Q: What does r2SCAN, with independent particles give for B2 IrAl (space group Pm-3m)?
A: The imaginary part of the film's refractive index at 193 nm is 1.13, the 193 nm refractive index (RI) of the film is 2.41 and the thickness needed to block 193 nm light to OD 3 is 91 nm.

Task: estimate the r2SCAN, with independent particles result for YAl3Ge3 (space group R-3).
Answer: imaginary part of the film's refractive index at 193 nm 2.57, 193 nm refractive index (RI) of the film 0.85 and thickness needed to block 193 nm light to OD 3 44 nm

Task: estimate the r2SCAN+rVV10 with the gap of HSE06, with independent particles result for Mg2Hg2Te3I2 (space group P-4m2).
Answer: imaginary part of the film's refractive index at 193 nm 1.86 and 193 nm refractive index (RI) of the film 2.35

Task: estimate the r2SCAN, with independent particles result for SrLaOs2Ir2Si4 (space group P-4m2).
Answer: imaginary part of the film's refractive index at 193 nm 1.94, 193 nm refractive index (RI) of the film 1.99 and thickness needed to block 193 nm light to OD 3 54 nm